DFT results

amorphous Si3N4 with 4.3 NH2/nm² and 4.3 NH/nm², band of the wag of NH2 bonded to Si (one mode per cell) at the reacting site before the step N-H* + SiMe3(NMe2) → N-SiMe3* + HNMe2, cell area 1.2 nm² by r2SCAN+rVV10 (remark: one small patch, and a learned potential made the glass; less sure, as it couples to atoms that were held) → share of the assigned vibration in the band 77 %